| crystal | symmetry | system | functional | remark | result | expt. |
|---|---|---|---|---|---|---|
| Zr4ZnCdO | P-1 | - | SevenNet-0 (machine-learned potential) | doubtful: it relaxed to a cell whose proportions differ from the given one's by over 8% | E_f -0.65 eV per atom | - |
| triclinic Sc₈RuCu₂ | #2 | - | r²SCAN+SOC | - | DOS near E_F (about ±0.4 eV) 0.718 states/eV per atom | - |
| Cr3Si-type V₃Pt | - | substitutional Ta impurity at the vanadium site (Ta_{V}), on 1 of 24 sublattice sites | r²SCAN+SOC | doubtful: it includes the strain energy of another functional's geometry | substitution energy 0.19 eV | - |
| rhombohedral ordered In₀.₃₇₅Ga₀.₅Al₀.₁₂₅N | #160 | neutral vacant In site (VIn) (site 3 of 3), 48-atom host supercell, chemical potentials taken from the elemental phases | r²SCAN+D4 | doubtful: it includes the strain energy of another functional's geometry | E_form 6.15 eV | - |
| (1 1 0) tetragonal ordered W₀.₆₂₅Mo₀.₃₇₅ surface | #123 | thickness t = 11.1 Å | DFT-PBEsol | - | surface energy γ 3.44 J m-2 | - |
| (0 0 1) orthorhombic BaInAs surface | #62 | thickness t = 9.5 Å | DFT (LDA) | doubtful: it includes the strain energy of another functional's geometry | surface energy γ 0.64 J m-2 | - |
| ω-Ti | - | - | DFT (r2SCAN) | - | cell parameter a 4.569 Å; unit-cell edge length c 2.824 Å | a = 4.625, c = 2.813 Å (ω, hexagonal, 298 K) |
| cubic Ba₆HfO₈ | #225 | - | DFT (r2SCAN) | - | mean atomic volume 20.7 A^3/atom | - |